At the RPA@r²SCAN level, HfZr3B4 in Cm shows a mixing energy relative to HfB and ZrB in the Cmcm structure of 1.038 meV atom⁻¹.